Simulation summary

| Crystal | Space group | System | Method | Remark | Result |
|---|---|---|---|---|---|
| alpha-quartz GeO2 | P3_121, no. 152 | In-on-Ge substitution (In_Ge) | DD-RSH-CAM | not converged with the cell's size; the host's gap may be too wide; this method missed its lab check | charge-state transition level (+3/0) under the CBM 5.00 eV |
| coherently strained Si0.5Ge0.5 on (001) silicon | - | Ge atom (bonded to 3 Si at 2.40 to 2.66 Å and 1 Ge at 2.45 Å; 2.1 Å from the defect's centre; 6.6 Å into the Si0.5Ge0.5 from the interface) at a Ge vacancy (charge -2; 7.8 Å into the Si0.5Ge0.5 from the interface) in a stack | PBEsol ΔSCF on HSE06 geometries | atoms' shifts narrowly missed their lab check; one small model of the interface | ΔBE (Ge 2p, same atom, with defect minus without) -0.75 eV; ΔEB^initial(Ge 2p) vs. the same atom without the defect -0.67 eV; Ge 2p chemical shift due to final-state effects, relative to the same atom in the defect-free system -0.08 eV |
| Sc–N bond cleavage in ScCl2(H2O)-NHSc(OH)2(H2O) (a cluster model of ScN) by HCl in aqueous solution | - | 3 extra explicit H2O, [preassociated etchant] = 1 M, via initial coordination of the entering group to the metal | ωB97M-V/C-PCM//B3LYP-D4 | this method missed its lab check; the metal has fewer neighbors than in many solids, so may react far more easily than its film; the metal may hold too few waters; ωB97M-V's barriers on metals are below measured ones; forms with a further bridge, which can be much lower, were left out | Gibbs free energy barrier at 25 °C (largest rise from the reactants or any preceding minimum) 83.7 kJ mol⁻¹; per-bond log10 TST rate (rate in s⁻¹) for 1 M preassociated etchant at T = 25 °C -1.9 |
| Al3Nb | I4/mmm, no. 139 | D0₂₂ lattice compressed along [100] under uniaxial stress, transverse and shear stresses relaxed | r2SCAN | - | elastic strain energy per atom under a compressive strain of 0.8% 0.7 meV per atom; elastic strain energy per atom under a compressive strain of 2% 4.5 meV per atom; elastic strain energy per atom under a compressive strain of 4% 18.2 meV per atom; elastic strain energy per atom under a compressive strain of 6% 41.4 meV per atom; elastic strain energy per atom under a compressive strain of 8% 74.0 meV per atom; elastic strain energy per atom under a compressive strain of 10% 115.5 meV per atom |
| ZnF2(110) with one added ZnF2 unit | - | reaction ZnBr* + F* + SiBr4(g) → ZnBr2* + SiFBr3(g) at the added Zn atom (originally bonded to 5 F), 1.65 nm² cell | HSE06-D3(BJ)//r2SCAN+rVV10 | not checked against measurements | ΔE of ligand uptake -1.01 eV |
| a-InGaO (In:Ga = 3:1) | - | In atom (neighbours O at 2.06, 2.08, 2.10, 2.19 and 2.20 Å; nearest metal Ga at 3.24 Å; 2.18 Å from the defect) at an O vacancy (charge +2; the missing O was bonded to 4 In; nearest metals In at 2.2 Å, In at 2.4 Å, In at 2.7 Å, In at 2.7 Å and In at 3.3 Å) | r2SCAN ΔSCF | not checked against measurements; a learned potential made the glass; includes a lasting rearrangement of the glass; without the cell's charged background, about 0.2 eV higher per unit of positive charge | ΔEB(In 3d) with respect to the pristine-film In average 0.41 eV |
| oxygen vacancy in amorphous In–Ga–Zn–O (In:Ga:Zn = 2:1:1) | - | sample #4, 171 atoms | HSE06 + transition-state theory with r2SCAN prefactors | a learned potential made the glass; not checked against measurements; corrected for the glass's own relaxation | log₁₀ D_eff (cm² s⁻¹) at 100 °C, accounting for trapping in charge state 0, with the Fermi level at the conduction-band minimum -16.3; log₁₀ D_eff (cm² s⁻¹) at 200 °C, accounting for trapping in charge state 0, with the Fermi level at the conduction-band minimum -13.3; log₁₀ D_eff (cm² s⁻¹) at 300 °C, accounting for trapping in charge state 0, with the Fermi level at the conduction-band minimum -11.3; log₁₀ D_eff (cm² s⁻¹) at 400 °C, accounting for trapping in charge state 0, with the Fermi level at the conduction-band minimum -9.9 |
| a-InZnO (In:Zn = 1:2) | - | In atom (with a share of the trapped electrons; neighbours O at 2.05, 2.13 and 2.23 Å; nearest metal Zn at 2.63 Å; 3.57 Å from the defect) at interstitial H (charge -1; as a hydroxyl; nearest metals Zn at 2.5 Å, In at 2.8 Å, Zn at 2.9 Å, Zn at 3.1 Å and In at 3.1 Å) | r2SCAN ΔSCF | not checked against measurements; a learned potential made the glass; it may ionize in a larger cell; metals trap two of the electrons, and in HSE06 such forms are almost never as stable as charge +1; without the cell's charged background, about 0.2 eV higher per unit of positive charge | ΔEB(In 3d) with respect to the pristine-film In average -0.62 eV |
| In-Ga-Zn oxide (amorphous, 3:1:1 metal atomic ratio) | - | O atom (bonded to 1 In, 1 Ga and 1 Zn; 2.67 Å from the defect) at an O vacancy (charge +2; the missing O was bonded to 2 In and 2 Zn; nearest metals In at 2.0 Å, In at 2.2 Å, Zn at 2.6 Å, Zn at 2.9 Å and Zn at 3.1 Å) | r2SCAN | such values missed their lab check; a learned potential made the glass; includes a lasting rearrangement of the glass | ¹⁷O quadrupolar coupling constant C_Q 5.84 MHz; quadrupolar asymmetry parameter ηQ 0.59 |
| In-Ga-Zn oxide (amorphous, 2:1:2 metal atomic ratio) | - | Zn atom (bonded to 4 O at 1.89 to 2.05 Å), defect-free quenched configuration #6 | LAK on r2SCAN geometries | such values missed their lab check; a learned potential made the glass | C_Q (e²qQ/h) of ⁶⁷Zn -26.1 MHz |
| bare AlN(10-10) | - | ordered monolayer of the phosphonic acid C12H24F3O3P (R-PO(OH)2 → RPO3H* + H*, R = 12,12,12-trifluorododecyl, H* on a surface anion), 2.59 molecules per nm², 2 per cell | BEEF-vdW on rev-vdW-DF2 geometries | not checked against measurements; protons moved, so the layer isn't quite the equation's product | reaction energy per molecule relative to the uncoated surface and gas-phase molecules (negative = favorable) -6.96 eV |
| Ir(CH2CHCH2)3* → Ir(CH2CHCH2)2(CH2CHCH)* + H* on Ir(211) precovered with 2.2 CH2CHCH2/nm² | - | slab cell with a surface area of 1.82 nm² | harmonic transition-state theory on optB88-vdW//rev-vdW-DF2 | the same calculation in rev-vdW-DF2 missed its lab check on clean surfaces' barriers; may be too fast, as any rise to the separated fragments isn't counted | 200 °C forward rate constant, log10(k/s⁻¹) 11.4; 300 °C forward rate constant, log10(k/s⁻¹) 11.7; 400 °C forward rate constant, log10(k/s⁻¹) 12.0; log10 of the reactive sticking probability at 300 °C, assuming no blocking by the layer 0.0 |
| SiH3CH3* → SiH2CH3* + H* on Cl-precovered, Si-terminated NbSi2(10-12) (9.1 Cl/nm²) | - | slab cell with a surface area of 1.53 nm² | harmonic transition-state theory on rev-vdW-DF2 | this method missed its lab check on clean surfaces' barriers; the layer has a lower arrangement that the search missed; the surface itself rearranges; the layer rearranges into a higher form than its reference, and a lower one may exist; the search may have missed a lower arrangement of the layer; may include a further rebuilding of the surface; the barrier may be far too high, as the top wasn't joined to the reactant; getting through the layer probably has a higher barrier; no saddle, as the path falls straight to the products | log10 of the reactive sticking probability at 300 °C, assuming no blocking by the layer -4.8 |
| H2O adsorbed on Ru(10-15) precovered with 1.8 (Cp) per nm² | - | 1.69 nm² cell | rev-vdW-DF2 | this method missed its lab check on clean surfaces | adsorbate binding energy (negative = attractive) -0.68 eV |
| N dangling bond bonded to two Si, close to the interface of Si3N4 on polar Al0.25Ga0.75N faces | - | 1.8 Å into the amorphous Si3N4 from interface 2, the N face, (000-1), of Al0.25Ga0.75N against Si3N4, total charge 0, reaction: N• + H2 → N-H + H | RPBE | one path at one site in one model; not checked against measurements | reaction energy for infinitely separated reactants and products 0.16 eV |
| Zn_1 on Au(100) | - | - | transition-state theory on PBEsol with r2SCAN+rVV10's prefactor | the same calculation in r2SCAN+rVV10 missed its lab check on barriers; the prefactor is assumed, and may be tenfold off | exchange rate per path with a surface atom at 25 °C 1.4e+07 s⁻¹; exchange rate per path with a surface atom at 100 °C 1.9e+08 s⁻¹; exchange rate per path with a surface atom at 250 °C 3.6e+09 s⁻¹; exchange rate per path with a surface atom at 400 °C 1.8e+10 s⁻¹ |
| M-phase (P21/c) ZrO2 (111) film with 6 layers of metal ions and vacuum on both sides | - | clean surfaces, 1 substitutional La_Zr and 1 H interstitial in a 49 Å² lateral cell, dopants in the outermost cation layer | r2SCAN+rVV10 | not checked against measurements | solution energy relative to hexagonal La2O3, H2O and monoclinic ZrO2 -1.853 eV per La; change in vacuum-level discontinuity on dopant incorporation (surface near the dopants minus remote surface) -0.97 eV |
| gas-phase dissociative ionization e⁻ + Si(CH2SiMe3)Cl3 → SiCl3 + CH2SiMe3⁺ (rearranged) + 2 e⁻ | - | - | CCSD(T)//ωB97X-D3(BJ) | not checked against measurements | thermodynamic threshold energy at 0 K 10.62 eV |
| zinc-blende ZnSe | F-43m | Sb on Zn's site, charge +1 | HSE06 | from a small supercell, whose images affect the defect strongly | shortest Sb–Se distance around Sb (×4) 2.73 Å; Sb–Se stretching force constant for the 4 nearest Se neighbors 4.3 eV/Å² |
| β-Si3N4(0001) (NH2: 6.0 nm⁻², NH: 6.0 nm⁻²) | - | band of the free N-H stretch of hydrogen-bonded NH2 bonded to Si (the lower in wavenumber of 2 such; one mode per cell) at the reacting site after the step N-HfCl(NH2)2* + NH3 → N-Hf(NH2)3* + HCl (earlier: HfCl4 binds at N-H and loses Cl as HCl, then NH3 replaces the grafted group's Cl with NH2, releasing HCl (twice)), 1.5 nm² per periodic cell | PBEsol | not checked against measurements; the product may have lower forms; rough, from few k-points | in-plane IR intensity per cell (x + y) 28 km/mol |
| hexagonal La2O3 | - | Sb-on-La substitution (Sb_La), spin state with total moment 1 μB for defect charge -1 and 0 μB for defect charge -2, metastable form of the defect at charge -1 | HSE06 | one charge is never the lowest (negative U); such barriers missed their lab check, and real ones can be far lower | classical e⁻ capture barrier (CCD curve crossing, q_initial = -1) 0.20 eV; Marcus barrier height for electron trapping at the defect with charge -1 0.24 eV |
| a-SiO2 functionalized with OH at 4.1 groups/nm² | - | N atom (in C6H16N2Zr; bonded to 2 C and Zr; one of 2 alike) of the adsorbed product of the step O-H* + O-Zr(NEtMe)3* → (O)2Zr(NEtMe)2* + HNEtMe (earlier: Zr(NEtMe)4 binds at O-H and loses NEtMe as HNEtMe), at a coverage of 0.69/nm² | r2SCAN on r2SCAN+rVV10 geometries | one small patch, and a learned potential made the glass; the surface is metastable, as it has a lower form; the product may have lower forms | ground-state Bader charge of N -1.28 e; N Bader charge (core-hole state, incl. hole charge) -1.20 e; change in adsorbate Bader electron population from the ground state to the core-hole state (overestimates electron transfer) 0.15; highest minus lowest initial-state N 1s core-level shift (CLS) among like atoms 0.16 eV |
| SiF-covered Rh(100) | - | slab cell with a surface area of 1.16 nm² | optB88-vdW//rev-vdW-DF2 | - | ΔEf per adsorbate at θ = 0.9 nm⁻² (ref. HF(g), SiH4(g), H2(g)) -3.75 eV; ΔEf per adsorbate at θ = 5.2 nm⁻² (ref. HF(g), SiH4(g), H2(g)) -3.84 eV; ΔEf per adsorbate at θ = 7.7 nm⁻² (ref. HF(g), SiH4(g), H2(g)) -3.76 eV; ΔEf per adsorbate at θ = 10.3 nm⁻² (ref. HF(g), SiH4(g), H2(g)) -3.50 eV; ΔEf per adsorbate at θ = 11.2 nm⁻² (ref. HF(g), SiH4(g), H2(g)) -3.35 eV; ΔEf per adsorbate at θ = 12.0 nm⁻² (ref. HF(g), SiH4(g), H2(g)) -3.20 eV |
| Zr-substituted 2H-WSe2 (P63/mmc, 4.17% of W replaced, N_Zr = 6.7×10²⁰ cm⁻³) | - | ordered uncharged dopants in a bulk layered crystal, r2SCAN+rVV10-optimized lattice of the undoped material, spin-orbit effects ignored | TASK on r2SCAN+rVV10 geometries | not checked against measurements; its carriers are neither clearly free nor bound | energy of the conduction valley at 0.25 of the way from K to H relative to the band edge in the undoped host 0.096 eV; change upon doping in the energy offset from the CBM of the conduction valley at fractional position 0.25 on the path from K to H 0.031 eV; energy depth of the K valence valley under the valence band edge, undoped host 0.222 eV |
| bare anatase TiO2(001) | - | etch step (*Cl)2(*O)TiCl2 → the surface without it + TiCl4(g) (TiCl4 leaving; once the site has reacted with 4 HCl), 1.28 nm² cell | r2SCAN+rVV10 | not checked against measurements; other bonds change too; the surface is metastable, as it has a lower form | reaction energy with the separated products as the final state 2.05 eV; energy change on desorption of the gaseous product 0.95 eV |
| bare monoclinic HfO2(-111) | - | Nb atom (in Cl4Nb; bonded to 4 Cl, and to 2 O of the surface) of reacted NbCl5 (split into Cl4Nb (on Hf and O) and Cl (on Hf)), coverage 0.76 per nm² | r2SCAN ΔSCF on r2SCAN+rVV10 geometries | not checked against measurements; other products may be lower; less sure, as electrons probably drifted into a level that the hole pulls down; less sure for a transition metal in a compound | ΔEB(Nb 3d5/2) relative to Nb bound to 5 Cl in NbCl5(g) -1.97 eV; Nb 3d5/2 final-state shift (screening part only) vs. Nb bonded to 5 Cl in NbCl5(g) -1.31 eV |
| 4H-CSi | P6_3mc, no. 186 | Al-F pair (Al_Si–F_i), at the h site of Si, total magnetic moment 1 μ_B for q = -1 and 0 μ_B for q = -2 | HISS | one charge is never the lowest (negative U); the pair isn't bound at some charges; this method missed its lab check | charge-state transition level (-1/-2) referenced to the VBM 1.43 eV; charge-state transition level (-1/-2) under the CBM 2.25 eV |
| Ta(110) surface, no adsorbates or surface termination groups | - | reaction TaCl5 → TaCl4* + Cl* (dissociative adsorption), in-plane supercell area 1.23 nm² | r2SCAN+rVV10 | - | ZPE shift of the initial-state adsorption energy (before reaction) 0.01 eV |
| Mo occupying the Al sublattice at the Σ9 (221)[1-10] symmetric tilt boundary of CsCl-structured NiAl | - | areal solute density 4.06 atoms/nm² | PBEsol + Landauer transport | the same calculation in r2SCAN missed its lab check on pure metals' clean boundaries; a lower structure may exist; may not be converged | RA_doped − RA_clean 0.57 fΩ m²; specific resistance (resistance × area) 1.63 fΩ m²; ⟨R⟩, average electron reflection probability 63.5 %; Landauer G/A 0.3890 ×10¹⁵ S/m² |
| adsorbate-free Si(100) with tilted dimers in a p(2×2) arrangement | - | band of the symmetric N-C stretch of CH3 bonded to N (the lower in wavenumber of 2 such; one mode per cell) at the reacting site after the step HfCp(NMe2)3 → Hf(C5H5)(NMe2)2* + NMe2*, 1.2 nm² per periodic cell | rev-vdW-DF2 | the product may have lower forms | ⟨d⟩ of the stretching bonds 1.485 Å |
| (0001)-oriented wurtzite-phase ZnO, surface-hydroxylated to 5.6 bridging OH groups/nm² | - | C atom (bonded to H and 2 C) of intact adsorbed hexafluoroacetylacetone (enol), at a coverage of 0.92/nm² | PBEsol ΔSCF on r2SCAN+rVV10 geometries | its lab check passed, but had no case like this; the slab has an unscreened polarization field; the slab's own field lowers the top's lines by roughly 0.2 eV against the substrate's; a bond of the surface opens | BE(C 1s) relative to E_vac of the surface prior to adsorption (single-line experimental calibration) 287.43 eV |
| a-GaZnO (Ga:Zn = 2:1) | - | O atom (bonded to 2 Ga and 1 Zn at 1.84 to 1.95 Å), defect-free quenched configuration #3 | LAK on r2SCAN geometries | such values missed their lab check; a learned potential made the glass | ¹⁷O quadrupolar coupling constant C_Q 4.86 MHz |